1. reaction Cu(dmap)2* → Cu(dmap)* + dmap* on Al-terminated θ-CuAl2(001) precovered with 16.4 H per nm², 1.83 nm² cell, dmap: 1-dimethylamino-2-propoxide: rev-vdW-DF2 (remark: the surface itself rearranges; the layer rearranges into a higher form than its reference, and a lower one may exist; may include a further rebuilding of the surface) Cu–O distance in the transition state, breaking bond 2.43 Å, magnitude of the TS imaginary frequency with the slab atoms held fixed 31 cm^-1, total net Bader charge of the adsorbed species in the TS geometry -1.89 e, ZPE correction to the forward barrier -0.01 eV